Calculated properties

With r2SCAN, we obtain for Nb1 Rh1 (P2/m) a minimum first-shell coordination distance d_min of Rh of 2.732 Å and a maximum first-shell Rh–neighbour separation r_max of 2.912 Å.